Computed values

[PBE] Al3In in #221, +0.75% biaxial strain parallel to (111): lowest zone-center optical phonon frequency (negative if imaginary) = 71.12 1/cm